| crystal | space group | case | functional | remark | result |
|---|---|---|---|---|---|
| Cu1 Nb2 Si2(010) surface | Immm | 12.9 Å film | GGA-PBEsol | - | specific surface energy 2.38 J/m² |
| Sr3Fe3Si2NbO14 | P321 | Al substituting for Si, 1 in 6 | HSE | not the ground state | calculated widest gap in the density of states around E$_{F}$ 3.225 eV; calculated ε(lowest unoccupied) − ε(highest occupied) 0.000 eV; net spin magnetic moment per cell 44 μ_B; highest spin magnetic moment among all atomic sites 3.999 μ_B |
| Au1 Mg4 Pd2 Rh1 | R$\bar{3}$m | - | HSE | - | average DOS within approximately ±0.4 eV of the Fermi level 0.311 states/eV per atom |
| Ga1 Mg3 Zn8 | Cm | neutral magnesium monovacancy (next to 3 Ga, 1 Mg and 12 Zn), 36-atom cell | r²SCAN | - | average DOS within approximately ±0.4 eV of the Fermi level 0.274 states/eV per atom |
| bismuth(I) bromide (BiBr) | P$\bar{1}$ | tin-on-bismuth substitution (site 3 of 4), 1 in 16 | rVV10 | doubtful | net spin magnetic moment per cell 0.333 μ_B; highest spin magnetic moment among all atomic sites 0.071 μ_B |
| Ge2 Mg3 | P4/mbm | - | LAK | - | average DOS within approximately ±0.4 eV of the Fermi level 0.265 states/eV per atom |
| Ba1 Co1 O8 S1 Se1 | Cm | - | HSE | - | highest spin magnetic moment among all atomic sites 2.751 μ_B; median optical transition energy E$_{med}$ 14.64 eV |
| Hf3 S10 Ti2 | - | phosphorus-on-sulfur substitution (site 3 of 5) in a sheet, 1 in 20 | HSE | - | calculated ε(lowest unoccupied) − ε(highest occupied) 0.000 eV |
| Al7 As5 P2 | I$\bar{4}$m2 | neutral aluminum-on-arsenic antisite (site 2 of 3), 70-atom cell | HISS | - | calculated widest gap in the density of states around E$_{F}$ 1.090 eV; calculated ε(lowest unoccupied) − ε(highest occupied) 1.090 eV; net spin magnetic moment per cell 2 μ_B; highest spin magnetic moment among all atomic sites 0.378 μ_B |
| Al5 W1 | P6$_{3}$22 | sodium-on-tungsten substitution, 1 in 8 | OFR2 | - | average DOS within approximately ±0.4 eV of the Fermi level 0.255 states/eV per atom |
| N2 Te1 Zr2(11$\bar{2}$0) surface | P6$_{3}$/mmc | 5.5 Å film | LDA | - | ionisation energy 5.56 eV |
| Co5NiB2 | C2 | - | GGA-PBEsol | - | average DOS within approximately ±0.4 eV of the Fermi level 1.075 states/eV per atom; near-E$_{F}$ spin polarization -48.75 %; highest spin magnetic moment among all atomic sites 1.317 μ_B |
| niobium diphosphide (NbP$_{2}$) | C2/m | (010) surface plane, 9.7 Å film | vdW-DF3-opt2 | doubtful: it includes the strain energy of another functional's geometry | specific surface energy 2.12 J/m² |
| Co1 Ta1(010) surface | Cmcm | 4.1 Å film | AM05 | - | calculated VBM–CBM gap 0.00 eV |
| Co1 Sc1 Zr2(001) surface | Pnma | 8.5 Å film | r²SCAN | - | calculated VBM–CBM gap 0.00 eV |
| N1 Pt1 Zr3(110) surface | Cmcm | 9.6 Å film | GGA-PBEsol | - | average DOS within approximately ±0.2 eV of the Fermi level 0.724 states/eV per atom |